Computed values

crystal	system	theory	remark	result
cubic SiC (3C, F-43m) with 6.25% of the silicon atoms replaced by vanadium (3.0×10²¹ cm⁻³)	ordered doping, neutral -42m-symmetry centers, lattice parameters constrained to undoped r2SCAN values, excluding spin-orbit coupling	TASK on r²SCAN geometries	not checked against measurements; another form is close in energy, and other methods may prefer it	rms electron–impurity matrix element times supercell volume at momentum transfer 1.44 Å⁻¹, 0.00 eV from the band edge 4 eV Å³
ZnO (space group P6_3mc) doped with 8.8×10²⁰ cm⁻³ of Ce replacing 2.08% of the Zn atoms	periodic array of neutral dopants, undoped r2SCAN lattice, site symmetry m, no SOC	LAK on r²SCAN geometries	not checked against measurements; another form is close in energy, and other methods may prefer it; the relaxation didn't fully converge	rms electron–impurity matrix element times supercell volume at momentum transfer 0.60 Å⁻¹, 1.05 eV from the band edge 43 eV Å³
InN (P63mc) with Sn on 2.78% of the In sites (8.9×10²⁰ cm⁻³)	periodic array of neutral dopants, at the undoped r2SCAN lattice, no spin-orbit coupling	LAK on r²SCAN geometries	not checked against measurements	rms electron–impurity matrix element times supercell volume at momentum transfer 0.55 Å⁻¹, 1.44 eV from the band edge 37 eV Å³
bromine-doped cubic ZnS (space group F-43m), 1.56% S-site substitution, 4.0×10²⁰ cm⁻³	neutral dopants in a periodic supercell, undoped r2SCAN lattice parameters, without SOC	TASK on r²SCAN geometries	not checked against measurements	rms electron–impurity matrix element times supercell volume at momentum transfer 0.51 Å⁻¹, 0.81 eV from the band edge 86 eV Å³
MgZnO2 (Pmc21) with 3.12% of the O sites occupied by Cl (1.3×10²¹ cm⁻³)	ordered alloy, periodic array of neutral dopants, site beside 2 Mg and 2 Zn, at the undoped r2SCAN lattice, site symmetry m, no spin-orbit coupling	LAK on r²SCAN geometries	not checked against measurements; another form is close in energy, and other methods may prefer it	rms electron–impurity matrix element times supercell volume at momentum transfer 0.74 Å⁻¹, 1.26 eV from the band edge 17 eV Å³
tellurium-doped BP (F-43m) with a dopant concentration of 6.7×10²⁰ atoms/cm³ (1.56% of the phosphorus replaced)	neutral dopants in a periodic supercell, undoped r2SCAN lattice parameters, without SOC	r2SCAN	not checked against measurements	rms electron–impurity matrix element times supercell volume at momentum transfer 0.69 Å⁻¹, 0.04 eV from the band edge 19 eV Å³
ZnO:Mn (P63mc, [Mn] = 1.2×10²¹ cm⁻³, 2.78% of Zn sites)	neutral dopants in a periodic supercell, undoped r2SCAN lattice parameters, without SOC	r2SCAN	not checked against measurements	rms electron–impurity matrix element times supercell volume at momentum transfer 0.60 Å⁻¹, 1.05 eV from the band edge 24 eV Å³
yttrium-doped InP (F-43m) with a dopant concentration of 3.1×10²⁰ atoms/cm³ (1.56% of the indium replaced)	neutral dopants in a periodic supercell, lattice constants fixed at the undoped r2SCAN+rVV10 values, without SOC	r2SCAN	not checked against measurements	rms electron–impurity matrix element times supercell volume at momentum transfer 0.93 Å⁻¹, 0.88 eV from the band edge 82 eV Å³
MgZnO2 (Pmc21) with Si on 6.25% of the Mg sites (1.3×10²¹ cm⁻³)	ordered alloy, periodic array of neutral dopants, at the undoped r2SCAN lattice, no spin-orbit coupling	r2SCAN	not checked against measurements	rms electron–impurity matrix element times supercell volume at momentum transfer 0.74 Å⁻¹, 1.26 eV from the band edge 48 eV Å³
InSb (F-43m) with S on 6.25% of the Sb sites (9.0×10²⁰ cm⁻³)	periodic array of neutral dopants, at the undoped r2SCAN+rVV10 lattice, no spin-orbit coupling	r2SCAN	not checked against measurements; the doped cell's gap is inverted	rms electron–impurity matrix element times supercell volume at momentum transfer 0.96 Å⁻¹, 0.72 eV from the band edge 100 eV Å³
antimony-doped InAs (F-43m) with a dopant concentration of 5.6×10²⁰ atoms/cm³ (3.12% of the arsenic replaced)	neutral dopants in a periodic supercell, lattice constants fixed at the undoped r2SCAN+rVV10 values, without SOC	LAK on r²SCAN geometries	not checked against measurements	rms electron–impurity matrix element times supercell volume at momentum transfer 0.90 Å⁻¹, 1.27 eV from the band edge 60 eV Å³
cubic SrTiO3 (Pm-3m) with W on 6.25% of the Ti sites (1.0×10²¹ cm⁻³)	periodic array of neutral dopants, at the undoped r2SCAN lattice, no spin-orbit coupling	LAK on r²SCAN geometries	not checked against measurements	rms electron–impurity matrix element times supercell volume at momentum transfer 0.80 Å⁻¹, 0.09 eV from the band edge 85 eV Å³